Simulation summary

With PBEsol, we obtain for the Sr2Mn3As2O2(100) surface in I4/mmm (5.8 Å thin film) a surface energy of 1.25 J/m².